{"formula": "Hg3STe2", "sg": "Imm2", "case": "fixed Cd3STe2 cell", "xc": "BEEF-vdW", "remark": "without LO-TO splitting", "top zone-centre optical mode [1/cm]": 224}
{"formula": "Ga3NP2", "sg": "Imm2", "case": "+0.8% biaxial strain parallel to (001)", "xc": "PBEsol", "ΔE vs. the undeformed cell [meV/atom]": 1.010, "mean in-plane normal stress in the tension-positive convention [GPa]": 1.233}
{"formula": "Sc2PBi", "sg": "P63/mmc", "case": "under 1 GPa", "xc": "HSE06", "average volume per atom [Å3/atom]": 22.3}
{"formula": "LaPt2Al2", "sg": "I4/mmm", "xc": "rev-vdW-DF2", "theoretical electronic band gap [eV]": 0.00}
{"formula": "NaAuS", "sg": "Cmcm", "xc": "r2SCAN+D4", "theoretical electronic band gap [eV]": 2.32}
{"formula": "BaCaSe2", "sg": "P4/mmm", "xc": "PBEsol", "S-wave velocity of the polycrystalline material [km s⁻¹]": 2.416, "Debye temperature from elastic constants [K]": 254.6}
{"formula": "Y2Sc2AlN5", "sg": "R3m", "case": "uniaxial strain ∥ [1-100]: +1%", "xc": "HSE06", "mean ε_trans [%]": -0.247}
{"formula": "Zr3In2Si", "sg": "P4/mmm", "case": "fixed Zr3In2Al cell", "xc": "r2SCAN", "theoretical electronic band gap [eV]": 0.00}
{"formula": "Ta8SiC3", "sg": "P-3m1", "xc": "HSE06", "E_f [eV atom⁻¹]": -0.44}
{"formula": "TaCo3", "sg": "Fmmm", "xc": "r2SCAN", "magnetic moment per atom [μ_B/atom]": 0.74}
{"formula": "CaZr2TeO8", "sg": "Cmmm", "case": "(001) plane strained biaxially by +3%, remaining dimensions unchanged", "xc": "r2SCAN", "remark": "without LO-TO splitting", "top zone-centre optical mode [1/cm]": 720}
{"formula": "CdSnGeZnS4", "sg": "Pm", "xc": "HSE06", "remark": "doubtful: it includes the strain energy of another functional's geometry", "E_f [eV atom⁻¹]": -0.53}
{"formula": "α′-Ag3In", "sg": "Pm-3m", "xc": "PBEsol+SOC", "remark": "without LO-TO splitting", "top zone-centre optical mode [1/cm]": 158}
{"formula": "GaIn2BP4", "sg": "Amm2", "xc": "PBEsol", "average volume per atom [Å3/atom]": 20.1}
{"formula": "MgZnO2", "sg": "P4/mmm", "case": "-1.5% uniaxial strain along [110]", "xc": "HSE06+BSE", "refractive index at 589 nm including excitonic effects": 2.030}
{"formula": "In3GaAl2Sb6", "sg": "Pmm2", "xc": "SevenNet-0 (machine-learned potential)", "E_f [eV atom⁻¹]": -0.14}